Simulation summary

Task: estimate the r2SCAN+rVV10 result for Y4IrSe3 [Cmmm].
Answer: V/N 24.3 Å³/atom

Q: What does r2SCAN+rVV10 give for a SnTe5(001) slab [P2/m]?
A: The WF is 4.73 eV.